{"formula": "SrGa₂H₂", "sg": "P-3m1, #164", "case": "fixed BaGa₂H₂ cell", "xc": "DFT (PBEsol)", "avg. NN distance rNN [angstrom]": 1.892, "average distance from the Sr site to its 6 nearest neighbors [angstrom]": 2.640}